First-principles data

Task: estimate the optB88-vdW result for orthorhombic chromium pentafluoride (CrF5) (space group Pbcm).
Answer: maximum spin magnetic moment on a single atom 0.904 μB